Calculated properties

formula & space group & system & theory & remark & isotropic ³¹P hyperfine coupling constant [MHz] & axial hyperfine parameter b of phosphorus-31 (with A∥ = a + 2b) [MHz] \\
\hline
zinc-blende GaP & F-43m, cubic & Te–H complex (Te_P–H_i), charge +1, spin 1/2, about Cs symmetry, nucleus: P with 1 H at 1.50 Å and 4 Ga at 2.36 to 2.62 Å, 2.62 Å from the atom with the most spin & DD-PBE0 on HSE06 geometries & this charge is never the stable one; the isotropic part lacks core polarization & 102 & -9.04 \\